DFT results

Within r2SCAN, gallium mononitride (biaxial ε∥ = -2%, (0001) plane) is found to have an average electron effective mass of 0.19 m_e. Experimentally, unstrained GaN (P63mc) has an electron mass of 0.2 m_e.

Within r2SCAN, Rb12IClBr10 (C2/m) is found to have an average electron effective mass of 0.33 m_e.